First-principles data

PtPdSi2 (P2_1/m)
functional: PBEsol
unit cell dimension a: 5.571 Å
b: 3.530 Å
unit-cell edge length c: 5.983 Å
ρ_calc: 10.10 g cm⁻³
average nearest-neighbour interatomic distance: 2.426 Å
β angle of the conventional unit cell: 90.13 degrees